Simulation summary

rhombohedral RuNiCu2 [R3m], (11-20) facet, 6.4 Å slab
functional: DFT (PBEsol)
net spin moment: 0.10 μB per atom

orthorhombic Cd6ZnS7 [F222]
functional: DFT (r2SCAN)
lattice parameter along the a axis: 5.787 Å
unit-cell parameter b: 5.788 Å
unit-cell edge length c: 40.92 Å

cubic RaTe [Fm-3m], (110) facet, 12.6 Å slab
functional: DFT (PBEsol)
E_vac − E_VBM: 3.80 eV

rhombohedral Sc8Si4Te3Se [R-3m]
functional: DFT (r2SCAN)
V/N: 22.6 Å^3/atom

orthorhombic Zr2ZnSi [Amm2]
functional: r2SCAN+D3(BJ)
V/N: 18.1 Å^3/atom

monoclinic TiS2I2 [C2/m], 2D sheet, 3L
functional: DFT (LDA)
EA: 5.35 eV

monoclinic PdCoNiAuIn6 [Pm]
functional: SCAN
remark: doubtful: it includes the strain energy of another functional's geometry
ΔH_mix relative to PdNi2AuIn6 (Pm) and PdCo2AuIn6 (Pm): -4.037 meV atom⁻¹

tetragonal NaAgIn2Te4 [I-42m], (100) facet, 6.4 Å slab
functional: r2SCAN+rVV10
calculated smallest valence-to-conduction band gap at the same k-point: 0.818 eV

monoclinic Cu3AgSb4 [Cm]
functional: DFT (r2SCAN)
remark: doubtful: it includes the strain energy of another functional's geometry
ΔH_mix relative to AgSb (Cmcm) and CuSb (Cmcm): 23.53 meV atom⁻¹

monoclinic Li2CuO2 [C2/m], Se incorporated on the O sublattice, 1 in every 12 substituted
functional: DFT (r2SCAN)
lattice parameter along the a axis: 6.490 Å
unit-cell parameter b: 2.898 Å
unit-cell edge length c: 5.385 Å
mean distance between the dopant and its 6 nearest neighbours: 2.295 Å
atomic volume change ΔΩ/Ω0: 8.106 %

tetragonal Mn2Rh9Cu [P4/mmm], neutral Rh monovacancy (site 3 of 4), 48-atom supercell
functional: DFT (r2SCAN)
D(E) averaged from about 0.4 eV below to about 0.4 eV above EF: 1.240 states/eV per atom
spin polarisation in the vicinity of the Fermi level: 32.05 %
highest spin moment of any atom: 3.850 Bohr magnetons

zircon (ZrSiO4), Lu incorporated on the Zr sublattice, 1 in every 8 substituted
functional: hybrid DFT (HSE06)
remark: doubtful
total magnetic moment per cell: 0.250 Bohr magnetons
highest spin moment of any atom: 0.020 Bohr magnetons

cubic BaSrCoWO6 [F-43m], neutral Sr monovacancy, 40-site supercell, all Δμ = 0 relative to the elemental phases
functional: N12
remark: not the ground state; doubtful: it includes the strain energy of another functional's geometry
ΔEf: 6.62 eV

triclinic Ag2MnCl5 [P1], neutral Mn-on-Ag antisite defect (4-fold site), 32-atom supercell
functional: DFT (PBEsol)
total magnetic moment per cell: 22 Bohr magnetons
highest spin moment of any atom: 4.353 Bohr magnetons

tetragonal Ca3Cu2 [P4/mbm], Na incorporated on the Ca sublattice (6-fold site), 1 in every 18 substituted
functional: PET-OMAD-S (machine-learned potential)
substitution energy E_sub: 0.78 eV

rhombohedral La3ScO [R-3m]
functional: DFT (PBEsol)
D(E) averaged from about 0.4 eV below to about 0.4 eV above EF: 0.991 states/eV per atom